Relaxed structures from a DFT study of a Si dangling bond (backed by two Si and one Ge, a centre of the Pb family) near the interface of SiO2 on Si0.5Ge0.5(001) strained to Si

They can include metastable forms and reference structures, such as a clean host or a free molecule. Learned potentials proposed many of the starting structures, and made any amorphous part.

A reaction's end (Ge44H7O69Si89, charge -1), relaxed in r2SCAN:
209
Lattice="10.8886 0 0 0 10.8886 0 0.5626 0.159 30.5215" pbc="T T T"
O 2.869 8.156 0.122
O 8.385 2.664 0.243
Si 4.403 4.143 0.634
Si 1.698 7.08 0.583
Si 3.942 9.315 0.621
Si 1.323 1.242 0.708
Si 9.145 9.099 0.746
Si 7.29 1.54 0.762
Si 9.451 3.779 0.841
Si 7.506 7.347 0.759
Si 2.804 5.392 1.866
Ge 5.624 8.226 1.942
Ge 5.728 2.795 2.047
Si 8.318 5.493 1.994
Ge 0.146 8.223 1.959
Si 2.822 10.877 1.994
Si 8.285 10.818 2.114
Ge 0.109 2.631 2.178
Ge 4.211 6.76 3.307
Ge 4.225 1.386 3.359
Si 1.538 4.082 3.397
Ge 9.719 6.788 3.428
Si 1.503 9.548 3.417
Si 7.028 4.156 3.471
Si 6.884 9.552 3.482
Ge 9.625 1.259 3.561
Si 2.885 8.177 4.738
Si 2.895 2.764 4.787
Ge 5.561 5.427 4.829
Si 8.311 8.191 4.79
Si 8.327 2.762 4.857
Ge 0.179 5.397 4.856
Ge 0.159 10.795 4.915
Ge 5.54 10.898 4.873
Ge 1.557 1.371 6.213
Si 4.2 4.08 6.242
Ge 1.575 6.827 6.215
Ge 6.977 6.822 6.217
Si 4.161 9.51 6.221
Ge 6.967 1.399 6.256
Si 9.668 4.065 6.261
Si 9.62 9.484 6.264
Si 2.881 5.434 7.639
Si 8.298 5.408 7.618
Ge 0.148 8.17 7.646
Ge 5.592 8.217 7.63
Si 2.847 10.855 7.629
Si 8.308 10.867 7.637
Ge 0.168 2.726 7.651
Ge 5.581 2.768 7.673
Ge 4.201 1.332 9.037
Si 1.561 4.067 9.02
Ge 9.651 6.753 9.031
Si 1.52 9.527 9.044
Si 6.979 9.551 9.038
Ge 9.639 1.355 9.072
Si 6.984 4.101 9.068
Ge 4.206 6.831 9.06
Si 2.908 2.765 10.427
Ge 11.034 5.338 10.423
Si 8.317 8.175 10.387
Si 8.295 2.751 10.486
Ge 5.611 5.443 10.478
Si 2.84 8.208 10.461
Ge 5.534 10.804 10.459
Ge 11.034 10.851 10.48
Ge 1.539 1.432 11.832
Ge 1.507 6.757 11.818
Si 9.589 9.498 11.82
Ge 6.887 1.382 11.853
Si 4.221 4.096 11.872
Si 9.645 4.078 11.899
Ge 7.014 6.849 11.881
Si 4.088 9.556 11.943
Ge 10.956 8.128 13.191
Ge 5.572 8.244 13.23
Si 8.197 10.802 13.167
Si 2.902 0.175 13.29
Ge 11.05 2.749 13.285
Si 2.907 5.445 13.253
Si 8.358 5.463 13.303
Ge 5.596 2.827 13.352
Si 2.119 9.007 13.917
Ge 9.586 1.229 14.5
Si 1.592 4.102 14.658
Si 7.065 4.143 14.75
Ge 4.308 6.815 14.67
Si 6.909 9.548 14.688
Ge 4.193 1.486 14.825
Ge 9.646 6.837 14.8
H 0.362 9.494 15.366
Si 2.827 8.174 15.938
Si 8.369 2.62 15.976
Si 10.721 10.711 16.007
Ge 11.107 5.385 16.104
Si 8.26 8.283 16.133
Si 3.034 3.044 16.235
Ge 5.861 5.663 16.15
Ge 5.571 10.901 16.158
O 1.076 0.743 16.555
Si 10.097 3.554 17.235
Si 7.213 1.187 17.439
Si 4.208 4.665 17.406
Si 1.79 6.633 17.366
Si 3.952 9.603 17.356
Si 9.287 9.819 17.546
Si 0.821 1.911 17.666
O 2.307 2.568 17.683
Ge 6.937 7.179 17.788
O 3.033 5.708 17.921
H 3.043 10.536 18.077
O 8.205 10.932 18.092
H 9.686 3.906 18.612
O 6.66 2.087 18.683
O 1.055 7.311 18.662
O 4.928 4.097 18.761
Si 5.316 8.547 18.882
O 9.868 8.998 18.853
O 0.354 1.159 19.031
Si 6.261 3.467 19.412
O 7.528 4.49 19.446
O 9.607 6.395 19.488
Si 10.605 7.686 19.475
Si 8.013 6.041 19.662
O 5.906 9.838 19.742
O 4.734 7.527 20.047
Si 10.951 1.205 20.613
O 5.857 3.115 20.926
O 9.361 1.147 20.98
O 11.065 8.105 20.975
O 0.69 2.58 21.158
Si 5.65 10.389 21.241
O 4.67 0.78 21.334
O 7.764 6.342 21.261
O 0.732 10.755 21.258
O 3.269 2.951 21.554
Si 4.565 7.659 21.652
Si 4.733 2.336 21.774
O 7.066 10.858 21.84
O 1.599 4.955 21.897
Si 10.965 9.421 21.91
O 3.04 7.266 22.022
Si 8.617 0.24 22.111
Si 1.783 3.334 22.067
O 4.95 9.181 22.081
O 9.389 9.708 22.183
O 5.519 6.647 22.471
Si 7.024 6.109 22.685
Si 2.333 6.057 22.826
O 7.018 4.549 23.15
O 5.23 2.522 23.309
O 0.824 9.15 23.311
O 8.74 0.991 23.533
O 1.491 2.83 23.574
O 3.479 5.228 23.618
O 1.339 6.66 23.944
O 7.689 6.969 23.89
Si 6.232 3.506 24.121
H 1.953 3.237 24.314
Si 0.674 8.035 24.467
O 10.02 7.734 24.744
Si 8.115 1.214 24.997
O 7.234 2.572 24.979
O 5.368 4.384 25.174
Si 3.936 5.12 25.153
Si 8.586 7.214 25.212
O 7.217 10.802 25.413
O 2.774 4.2 25.82
O 4.048 6.583 25.819
O 1.355 8.56 25.818
O 9.356 1.43 26.011
O 8.734 5.808 26.021
O 7.977 8.365 26.185
O 5.458 8.834 26.197
H 2.806 10.575 26.317
Si 6.903 9.558 26.416
O 0.791 2.675 26.661
Si 4.566 7.668 26.907
Si 2.149 9.419 26.936
Si 10.184 2.227 27.141
Si 2.065 3.556 27.121
O 9.387 3.605 27.48
Si 8.995 5.184 27.495
O 3.28 8.411 27.556
O 3.154 2.611 27.844
O 5.313 4.162 27.916
O 6.938 10.18 27.916
O 5.443 6.841 28
O 1.653 4.77 28.091
O 1.112 9.952 28.059
O 5.417 1.46 28.245
O 10.216 6.03 28.179
O 7.631 5.349 28.339
O 10.371 1.181 28.369
Si 4.604 2.827 28.524
Si 6.045 5.455 28.596
Si 6.184 0.235 28.996
Si 0.606 5.533 29.055
Si 11.037 10.761 29.079
O 9.924 9.744 29.683
O 1.426 6.729 29.768
H 7.768 7.279 29.848
O 5.117 10.213 29.806
O 7.272 0.917 29.968
O 4.456 3.13 30.107
O 10.924 4.471 30.116
H 2.447 2.3 30.223
O 5.762 5.394 30.195
O 0.969 0.333 30.385

A reaction's end (Ge44H7O69Si89, charge -1), relaxed in r2SCAN:
209
Lattice="10.8886 0 0 0 10.8886 0 0.5626 0.159 30.5215" pbc="T T T"
O 2.865 8.152 0.13
O 8.379 2.661 0.25
Si 4.398 4.141 0.632
Si 1.693 7.078 0.587
Si 3.938 9.312 0.625
Si 1.32 1.234 0.707
Si 9.143 9.098 0.746
Si 7.283 1.536 0.763
Si 9.448 3.776 0.84
Si 7.505 7.344 0.76
Si 2.801 5.388 1.869
Ge 5.623 8.223 1.943
Ge 5.722 2.794 2.049
Si 8.316 5.49 1.997
Ge 0.142 8.225 1.965
Si 2.814 10.871 2.002
Si 8.281 10.815 2.116
Ge 0.107 2.626 2.176
Ge 4.208 6.757 3.308
Ge 4.221 1.381 3.362
Si 1.536 4.076 3.398
Ge 9.717 6.785 3.432
Si 1.495 9.547 3.433
Si 7.025 4.154 3.475
Si 6.883 9.547 3.486
Ge 9.623 1.258 3.561
Si 2.881 8.169 4.747
Si 2.892 2.76 4.793
Ge 5.562 5.429 4.836
Si 8.31 8.187 4.798
Si 8.326 2.759 4.859
Ge 0.177 5.391 4.856
Ge 0.15 10.804 4.933
Ge 5.538 10.893 4.875
Ge 1.554 1.379 6.231
Si 4.2 4.078 6.243
Ge 1.576 6.812 6.221
Ge 6.98 6.82 6.229
Si 4.163 9.504 6.224
Ge 6.969 1.39 6.255
Si 9.67 4.061 6.263
Si 9.618 9.479 6.278
Si 2.879 5.419 7.65
Si 8.308 5.404 7.626
Ge 5.585 8.209 7.644
Si 2.847 10.848 7.631
Ge 0.167 2.74 7.675
Ge 5.59 2.768 7.666
Ge 0.156 8.165 7.65
Si 8.298 10.862 7.651
Ge 4.187 1.349 9.023
Ge 9.657 6.76 9.041
Ge 9.644 1.343 9.075
Si 1.558 4.079 9.064
Si 6.992 4.093 9.068
Ge 4.214 6.804 9.071
Si 1.521 9.525 9.055
Si 6.96 9.545 9.064
Si 8.314 8.167 10.407
Si 2.898 2.741 10.454
Si 8.312 2.75 10.48
Ge 5.616 5.417 10.486
Ge 11.046 5.383 10.467
Si 2.865 8.208 10.463
Ge 11.039 10.843 10.488
Ge 5.558 10.885 10.46
Si 9.613 9.48 11.829
Ge 1.577 1.356 11.87
Ge 6.917 1.402 11.884
Si 4.23 4.067 11.877
Si 9.672 4.063 11.892
Ge 1.55 6.783 11.861
Ge 7.015 6.821 11.883
Si 4.179 9.566 11.877
Ge 10.988 8.136 13.235
Ge 5.594 8.239 13.227
Si 8.216 10.792 13.174
Ge 11.079 2.726 13.276
Si 2.928 5.417 13.264
Si 8.355 5.418 13.293
Si 2.879 10.889 13.347
Ge 5.562 2.787 13.389
Ge 9.607 1.232 14.492
Si 1.513 9.424 14.602
Si 1.61 4.077 14.66
Si 7.033 4.145 14.744
Ge 4.263 6.857 14.657
Si 6.916 9.55 14.696
Ge 9.661 6.782 14.763
Ge 4.205 1.37 14.861
Si 10.952 10.719 15.855
Si 8.384 2.648 15.958
Ge 11.163 5.409 16.096
Ge 5.835 5.711 16.123
Si 8.27 8.229 16.081
Si 2.92 8.253 16.058
Si 3.032 2.983 16.228
Ge 5.57 10.81 16.253
O 1.037 0.956 16.537
Si 10.075 3.639 17.235
Si 7.301 1.15 17.402
Si 4.242 4.601 17.354
Si 1.875 6.627 17.389
Si 9.447 9.756 17.356
Si 3.755 9.852 17.536
Si 0.79 2.032 17.717
O 2.287 2.675 17.717
Ge 6.912 7.225 17.782
O 3.08 5.634 17.908
O 8.426 10.935 17.901
O 5.016 3.97 18.645
H 9.613 4.039 18.575
O 6.834 2.018 18.713
O 1.13 7.205 18.726
O 10.014 8.972 18.688
Si 5.25 8.634 18.817
O 11.205 1.215 19.038
Si 6.332 3.402 19.38
O 7.54 4.492 19.44
Si 10.649 7.674 19.432
O 9.604 6.424 19.455
Si 8.013 6.051 19.639
O 5.966 9.849 19.725
O 4.753 7.559 20
H 2.621 9.142 20.255
Si 10.901 1.266 20.617
H 2.708 9.806 20.572
O 5.858 3.082 20.881
O 11.037 8.152 20.935
O 9.309 1.214 20.981
O 0.654 2.637 21.157
O 7.79 6.338 21.247
Si 5.649 10.403 21.21
O 4.628 0.77 21.301
O 0.659 10.822 21.287
O 3.258 2.967 21.508
Si 4.589 7.672 21.604
Si 4.715 2.329 21.728
O 1.606 4.983 21.887
Si 10.908 9.455 21.879
O 7.023 10.945 21.852
Si 1.782 3.362 22.046
O 3.067 7.275 21.999
Si 8.583 0.276 22.097
O 4.994 9.181 22.064
O 9.323 9.723 22.116
O 5.528 6.642 22.424
Si 7.028 6.105 22.657
Si 2.349 6.083 22.809
O 7.008 4.544 23.126
O 5.205 2.53 23.268
O 0.753 9.174 23.287
O 8.76 0.969 23.545
O 1.511 2.848 23.555
O 3.478 5.241 23.613
O 1.355 6.699 23.921
O 7.687 6.955 23.879
Si 6.215 3.499 24.085
H 1.99 3.245 24.289
Si 0.659 8.057 24.443
O 10.019 7.718 24.756
O 7.214 2.56 24.944
Si 8.105 1.211 24.99
Si 3.936 5.117 25.143
O 5.36 4.368 25.158
Si 8.576 7.205 25.202
O 7.207 10.802 25.419
O 2.771 4.202 25.816
O 4.053 6.573 25.823
O 1.351 8.607 25.782
O 9.332 1.442 26.022
O 8.721 5.805 26.025
O 7.961 8.358 26.175
O 5.444 8.837 26.206
H 2.817 10.594 26.343
Si 6.894 9.555 26.414
O 0.78 2.679 26.663
Si 4.554 7.666 26.907
Si 2.142 9.429 26.924
Si 10.173 2.233 27.143
Si 2.057 3.561 27.114
O 9.381 3.611 27.496
Si 8.985 5.189 27.498
O 3.257 8.402 27.546
O 3.145 2.617 27.846
O 5.308 4.164 27.918
O 6.93 10.173 27.92
O 5.427 6.846 28.013
O 1.645 4.774 28.088
O 1.099 9.948 28.053
O 5.409 1.459 28.248
O 10.205 6.035 28.187
O 7.622 5.357 28.346
O 10.365 1.184 28.372
Si 4.596 2.829 28.521
Si 6.035 5.46 28.597
Si 6.177 0.233 28.994
Si 0.599 5.533 29.054
Si 11.031 10.761 29.073
O 9.919 9.746 29.687
O 1.417 6.726 29.778
O 5.109 10.216 29.814
H 7.766 7.276 29.85
O 7.263 0.914 29.971
O 4.452 3.129 30.107
O 10.921 4.469 30.118
H 2.454 2.294 30.23
O 5.755 5.394 30.199
O 0.969 0.327 30.381

A reaction's end (Ge44H7O69Si89, charge -1), relaxed in HSE06:
209
Lattice="10.8886 0 0 0 10.8886 0 0.5626 0.159 30.5215" pbc="T T T"
O 2.87 8.151 0.154
O 8.371 2.671 0.27
Si 4.404 4.15 0.638
Si 1.701 7.075 0.605
Si 1.328 1.216 0.714
Si 3.935 9.312 0.654
Si 7.281 1.542 0.778
Si 7.514 7.346 0.779
Si 9.15 9.105 0.757
Si 9.446 3.777 0.858
Si 2.812 5.395 1.882
Si 8.316 5.492 2.014
Ge 0.143 8.225 1.975
Ge 5.629 8.222 1.956
Si 2.804 10.86 2.027
Ge 5.715 2.794 2.061
Si 8.281 10.818 2.123
Ge 0.113 2.619 2.176
Ge 4.211 6.762 3.32
Ge 4.212 1.383 3.372
Si 1.54 4.078 3.396
Ge 9.715 6.79 3.442
Si 7.019 4.158 3.483
Si 1.488 9.542 3.451
Si 6.885 9.551 3.491
Ge 9.623 1.261 3.566
Si 2.886 2.768 4.797
Ge 5.558 5.433 4.844
Si 2.88 8.17 4.754
Si 8.308 8.193 4.803
Si 8.323 2.763 4.858
Ge 0.179 5.391 4.855
Ge 0.145 10.807 4.942
Ge 5.536 10.896 4.876
Ge 1.547 1.39 6.234
Si 4.191 4.085 6.245
Ge 1.574 6.811 6.223
Ge 6.976 6.826 6.232
Si 4.157 9.509 6.222
Ge 6.967 1.394 6.252
Si 9.665 4.066 6.259
Si 9.61 9.485 6.283
Si 8.304 5.405 7.62
Ge 0.153 8.17 7.644
Ge 5.576 8.216 7.642
Si 2.845 10.857 7.622
Ge 0.154 2.748 7.677
Ge 5.586 2.773 7.657
Si 2.872 5.422 7.655
Si 8.291 10.867 7.652
Ge 4.187 1.354 9.016
Ge 9.653 6.763 9.028
Si 1.519 9.539 9.038
Ge 9.628 1.352 9.08
Si 1.548 4.084 9.064
Si 6.987 4.092 9.057
Ge 4.205 6.814 9.072
Si 6.951 9.552 9.059
Si 2.89 2.738 10.441
Si 8.305 8.17 10.387
Si 8.292 2.757 10.485
Ge 5.607 5.411 10.469
Ge 11.035 5.396 10.46
Si 2.855 8.232 10.45
Ge 11.037 10.85 10.474
Ge 5.56 10.898 10.46
Ge 1.544 6.809 11.841
Si 9.599 9.49 11.801
Ge 1.553 1.375 11.861
Ge 6.896 1.414 11.911
Si 4.201 4.083 11.855
Si 9.661 4.069 11.877
Ge 7.008 6.819 11.857
Si 4.168 9.59 11.869
Si 2.849 5.379 13.232
Ge 10.956 8.139 13.208
Ge 5.589 8.243 13.19
Si 8.241 10.804 13.171
Ge 11.126 2.81 13.269
Si 8.345 5.422 13.271
Si 2.858 10.905 13.339
Ge 5.5 2.797 13.396
Ge 9.663 1.266 14.451
Ge 4.255 6.809 14.562
Si 1.475 9.444 14.572
Si 1.808 3.918 14.706
Si 7.015 4.137 14.705
Ge 9.685 6.749 14.749
Si 6.966 9.494 14.657
Ge 4.14 1.386 14.887
Si 8.386 2.647 15.895
Si 2.832 8.124 15.939
Si 10.96 10.75 15.861
Ge 0.35 5.318 15.954
Ge 5.783 5.67 16.077
Si 8.296 8.186 16.081
Ge 5.666 10.84 16.137
O 1.077 0.901 16.632
Si 3.498 2.482 16.967
Si 10.073 3.654 17.141
Si 1.845 6.524 17.344
Si 4.031 9.544 17.319
Si 9.443 9.757 17.339
Si 7.333 1.173 17.371
Si 4.299 4.572 17.465
Si 0.717 2.031 17.738
H 4.354 1.574 17.811
Ge 6.961 7.11 17.769
O 3.074 5.584 17.888
O 8.417 10.931 17.888
O 2.188 2.638 17.985
H 3.079 10.459 18.006
H 9.605 4.121 18.453
O 6.847 2.095 18.637
O 1.122 7.184 18.652
O 10.025 8.963 18.658
O 5.22 4.283 18.799
Si 5.37 8.52 18.883
O 11.008 1.232 19.025
Si 6.436 3.441 19.43
Si 10.682 7.682 19.403
O 9.637 6.441 19.509
O 7.719 4.427 19.592
Si 8.073 6.016 19.692
O 5.946 9.817 19.744
O 4.77 7.513 20.044
Si 10.875 1.265 20.619
O 5.921 3.003 20.884
O 11.122 8.174 20.883
O 9.311 1.221 21.076
O 0.693 2.613 21.128
Si 5.645 10.376 21.234
O 0.691 10.816 21.223
O 4.644 0.749 21.317
O 7.773 6.38 21.27
O 3.298 2.97 21.475
Si 4.578 7.65 21.643
Si 4.741 2.312 21.722
Si 10.955 9.458 21.84
O 1.613 4.953 21.895
O 7.039 10.863 21.87
Si 1.816 3.334 22.021
O 3.053 7.256 22
Si 8.593 0.226 22.136
O 4.944 9.172 22.07
O 9.368 9.697 22.087
O 5.531 6.659 22.484
Si 7.035 6.121 22.686
Si 2.329 6.07 22.815
O 7.002 4.557 23.137
O 5.208 2.53 23.262
O 0.785 9.181 23.255
O 1.567 2.789 23.521
O 8.746 0.872 23.601
O 3.459 5.253 23.633
O 1.315 6.701 23.898
O 7.711 6.959 23.9
Si 6.211 3.498 24.082
H 2.009 3.201 24.266
Si 0.665 8.081 24.422
O 10.022 7.783 24.762
O 7.219 2.557 24.921
Si 8.088 1.198 25.023
O 5.344 4.35 25.155
Si 3.927 5.11 25.156
Si 8.597 7.236 25.219
O 7.168 10.822 25.482
O 1.384 8.626 25.746
O 2.758 4.2 25.823
O 4.059 6.559 25.841
O 9.314 1.456 26.043
O 8.77 5.841 26.039
O 7.96 8.379 26.186
O 5.44 8.822 26.234
H 2.833 10.602 26.365
Si 6.878 9.555 26.453
O 0.779 2.673 26.672
Si 4.544 7.654 26.927
Si 2.143 9.432 26.919
Si 2.052 3.559 27.122
Si 10.171 2.239 27.155
O 9.394 3.628 27.498
Si 9.002 5.206 27.507
O 3.242 8.393 27.545
O 3.149 2.628 27.85
O 5.328 4.155 27.927
O 5.409 6.835 28.034
O 1.076 9.941 28.027
O 6.907 10.159 27.961
O 1.631 4.764 28.097
O 10.211 6.042 28.217
O 5.399 1.459 28.275
O 7.625 5.376 28.328
O 10.363 1.183 28.375
Si 4.596 2.835 28.533
Si 6.043 5.456 28.604
Si 6.166 0.237 29.026
Si 0.603 5.529 29.076
Si 11.034 10.759 29.067
O 9.928 9.751 29.7
O 1.436 6.708 29.797
H 7.781 7.267 29.872
O 5.099 10.234 29.854
O 7.256 0.923 29.989
O 4.436 3.155 30.11
O 10.918 4.475 30.14
O 5.78 5.385 30.206
H 2.499 2.272 30.258
O 0.994 0.324 30.356

A reaction's end (Ge44H7O69Si89, charge -1), relaxed in HSE06:
209
Lattice="10.8886 0 0 0 10.8886 0 0.5626 0.159 30.5215" pbc="T T T"
O 2.87 8.153 0.147
O 8.373 2.671 0.269
Si 4.411 4.157 0.633
Si 1.699 7.079 0.598
Si 3.94 9.312 0.64
Si 1.329 1.226 0.713
Si 7.282 1.542 0.775
Si 7.516 7.349 0.776
Si 9.151 9.11 0.752
Si 9.444 3.781 0.853
Si 2.812 5.397 1.876
Si 8.315 5.493 2.013
Ge 0.143 8.227 1.972
Ge 5.628 8.223 1.952
Si 2.807 10.861 2.017
Ge 5.718 2.798 2.058
Si 8.28 10.819 2.122
Ge 0.111 2.624 2.175
Ge 4.21 6.763 3.318
Ge 4.213 1.383 3.366
Si 1.541 4.079 3.394
Ge 9.715 6.791 3.439
Si 1.491 9.543 3.445
Si 7.02 4.158 3.483
Si 6.883 9.551 3.49
Ge 9.621 1.262 3.565
Si 2.886 2.764 4.795
Ge 5.556 5.431 4.842
Si 2.878 8.17 4.753
Si 8.306 8.191 4.801
Si 8.321 2.762 4.859
Ge 0.178 5.39 4.854
Ge 0.143 10.805 4.937
Ge 5.532 10.895 4.876
Ge 1.547 1.382 6.231
Si 4.191 4.08 6.244
Ge 1.572 6.811 6.223
Ge 6.974 6.824 6.231
Si 4.154 9.506 6.224
Ge 6.964 1.392 6.254
Si 9.663 4.064 6.259
Si 9.607 9.482 6.281
Si 8.301 5.403 7.621
Ge 0.147 8.164 7.645
Ge 5.574 8.211 7.642
Si 2.837 10.848 7.628
Ge 0.153 2.741 7.672
Ge 5.582 2.77 7.662
Si 2.87 5.418 7.651
Si 8.287 10.862 7.651
Ge 4.178 1.349 9.017
Ge 9.647 6.76 9.034
Si 1.507 9.528 9.049
Ge 9.629 1.346 9.075
Si 1.545 4.079 9.058
Si 6.983 4.095 9.062
Ge 4.201 6.807 9.071
Si 6.948 9.547 9.06
Si 2.882 2.737 10.441
Si 8.299 8.166 10.395
Si 8.294 2.752 10.477
Ge 5.603 5.415 10.479
Ge 11.033 5.383 10.46
Si 2.85 8.215 10.456
Ge 11.021 10.839 10.483
Ge 5.546 10.886 10.456
Si 9.587 9.479 11.822
Ge 1.565 1.35 11.858
Ge 6.898 1.405 11.886
Si 4.21 4.062 11.859
Si 9.655 4.064 11.88
Ge 1.531 6.793 11.85
Ge 7.002 6.822 11.873
Si 4.162 9.571 11.87
Si 2.914 5.421 13.234
Ge 10.963 8.139 13.226
Ge 5.578 8.242 13.214
Si 8.19 10.784 13.172
Ge 11.061 2.721 13.254
Si 8.337 5.416 13.279
Si 2.862 10.886 13.341
Ge 5.526 2.781 13.385
Ge 9.598 1.221 14.475
Si 1.59 4.087 14.617
Ge 4.253 6.844 14.632
Si 1.496 9.422 14.593
Si 7.005 4.143 14.718
Si 6.88 9.553 14.702
Ge 9.633 6.785 14.752
Ge 4.172 1.364 14.87
Si 8.341 2.63 15.912
Si 10.94 10.715 15.852
Si 2.897 8.221 16.024
Ge 11.136 5.394 16.06
Ge 5.83 5.717 16.108
Si 8.239 8.228 16.075
Si 2.995 3.012 16.198
Ge 5.52 10.792 16.276
O 1.015 0.948 16.547
Si 10.012 3.636 17.182
Si 4.234 4.607 17.336
Si 9.424 9.752 17.341
Si 7.276 1.146 17.383
Si 1.852 6.603 17.354
Si 3.695 9.79 17.542
Si 0.733 2.055 17.688
O 2.195 2.761 17.657
Ge 6.892 7.224 17.787
O 3.068 5.635 17.88
O 8.407 10.936 17.874
H 9.542 4.063 18.509
O 5.023 4.001 18.629
O 6.845 2.048 18.679
O 1.097 7.191 18.674
O 9.991 8.961 18.666
Si 5.212 8.617 18.828
H 4.023 1.147 19.017
O 11.192 1.269 19.036
H 3.844 1.869 19.046
Si 6.322 3.406 19.372
Si 10.639 7.668 19.405
O 7.525 4.498 19.466
O 9.591 6.423 19.45
Si 8.005 6.053 19.645
O 5.897 9.849 19.732
O 4.727 7.543 20.009
Si 10.933 1.242 20.617
O 5.843 3.051 20.863
O 11.061 8.14 20.897
O 9.35 1.174 21.005
O 0.68 2.592 21.205
O 7.793 6.356 21.25
Si 5.654 10.365 21.243
O 0.721 10.776 21.211
O 4.67 0.738 21.431
O 3.273 2.937 21.554
Si 4.578 7.642 21.611
Si 4.736 2.313 21.763
Si 10.966 9.435 21.849
O 7.074 10.838 21.83
O 1.611 4.945 21.924
O 3.058 7.248 22.003
Si 8.616 0.233 22.108
Si 1.799 3.327 22.089
O 4.978 9.145 22.077
O 9.396 9.709 22.143
O 5.533 6.623 22.424
Si 7.043 6.118 22.661
Si 2.345 6.064 22.827
O 7.039 4.563 23.14
O 0.823 9.153 23.249
O 5.243 2.558 23.285
O 8.737 0.947 23.548
O 1.532 2.821 23.598
O 3.482 5.244 23.636
O 1.347 6.686 23.93
O 7.699 6.976 23.877
Si 6.244 3.523 24.1
H 2.001 3.232 24.327
Si 0.678 8.065 24.426
O 10.028 7.765 24.733
Si 8.112 1.221 24.996
O 7.243 2.582 24.953
O 5.38 4.387 25.167
Si 3.952 5.125 25.159
Si 8.596 7.239 25.192
O 7.205 10.831 25.452
O 2.792 4.213 25.842
O 4.07 6.582 25.83
O 1.365 8.622 25.762
O 9.354 1.455 26.006
O 8.758 5.845 26.02
O 7.976 8.388 26.164
O 5.459 8.841 26.224
H 2.819 10.609 26.343
Si 6.9 9.57 26.428
O 0.796 2.688 26.672
Si 4.56 7.673 26.915
Si 2.144 9.439 26.914
Si 10.185 2.244 27.133
Si 2.069 3.568 27.129
O 9.394 3.627 27.472
Si 9.002 5.205 27.485
O 3.259 8.413 27.535
O 3.156 2.627 27.86
O 5.329 4.162 27.927
O 6.927 10.177 27.938
O 5.421 6.845 28.023
O 1.09 9.949 28.035
O 1.645 4.769 28.109
O 10.217 6.038 28.194
O 5.409 1.464 28.273
O 7.631 5.375 28.32
O 10.366 1.188 28.357
Si 4.606 2.838 28.533
Si 6.049 5.464 28.595
Si 6.178 0.237 29.013
Si 0.602 5.534 29.067
Si 11.036 10.769 29.061
O 9.932 9.76 29.697
O 1.427 6.718 29.794
O 5.115 10.224 29.839
H 7.784 7.267 29.869
O 7.262 0.919 29.987
O 4.45 3.155 30.112
O 10.909 4.485 30.134
O 5.783 5.394 30.198
H 2.505 2.286 30.265
O 0.987 0.343 30.354
